DFT results

Q: What does DFT (r2SCAN) give for Sr4Au4In3Ag (space group P1)?
A: The volume per atom is 26.4 Å3/atom.

Task: estimate the DFT-PBEsol result for KNbO2 (space group R3m).
Answer: E_f -2.22 eV per atom

Task: estimate the hybrid DFT (HSE06) result for SrB₂ZrS₃O₃ (space group P1).
Answer: calculated minimum direct band gap 3.488 eV, isotropic shear modulus μ (Hill approximation) 30.07 GPa, VRH-averaged elastic modulus E 76.92 GPa, νH 0.279, longitudinal wave velocity of the polycrystalline aggregate 5.358 km/s and polycrystalline transverse sound velocity 2.966 km/s

Q: What does PBE0+SOC give for HgPbS2 (space group P-4m2) (remark: without LO-TO splitting)?
A: The ω_max(Γ) is 258 1/cm.

Task: estimate the PET-MAD-S 1.6 (machine-learned potential) result for ZrGa₂In (space group P4/mmm).
Answer: lowest optical phonon frequency at Γ (imaginary shown as negative) 107.0 1/cm

Q: What does SevenNet-l3i5 (machine-learned potential) give for AgMn2GaTe4 (space group I-42m)?
A: The lowest optical phonon frequency at Γ (imaginary shown as negative) is 39.39 1/cm.

Q: What does DFT (r2SCAN) give for AsNO (space group P32) (on the lattice of PNO)?
A: The average nearest-neighbor distance is 1.714 Å and the mean As-site bond distance (CN = 4) is 1.725 Å.

Task: estimate the PET-MAD-S 1.6+D3(BJ) (machine-learned potential) result for Cd₂Al₂S₂Se₃ (space group P3̄m1).
Answer: isotropic shear modulus μ (Hill approximation) 21.31 GPa, VRH-averaged elastic modulus E 55.12 GPa, C11 97.24 GPa, C12 40.57 GPa, C13 21.82 GPa and C33 57.57 GPa

Q: What does DFT (r2SCAN) give for Hf₂ZrTe₃H₆ (space group Cm)?
A: The lowest optical phonon frequency at Γ (imaginary shown as negative) is 111.5 1/cm.

Task: estimate the WC result for ordered Rb₀.₅Li₀.₅Cl (space group P4/nmm).
Answer: calculated minimum direct band gap 5.071 eV

Q: What does HSE06+BSE give for normal spinel Mg₂SnO₄?
A: The refractive index at λ = 589 nm from the Bethe–Salpeter equation is 1.992.

Q: What does r²SCAN+SOC give for TiRh2 (space group Cmmm) (+0.5% biaxial strain in the (001) plane)?
A: The calculated E_gap is 0.00 eV.

Q: What does WC give for TaV₃ (space group Fm3̄m)?
A: The calculated E_gap is 0.00 eV.

Q: What does optB88-vdW give for MgLa₃Y₂ (space group P4/mmm) (+1.5% uniaxial strain along [110])?
A: The volume per atom is 33.2 Å3/atom.

Q: What does DFT (r2SCAN) give for BeZnCdTe₃ (space group Cc)?
A: The volume per atom is 28.3 Å3/atom.

Q: What does DFT-PBEsol give for EuCuGe3 (space group I4mm)?
A: The E_f is -0.44 eV per atom.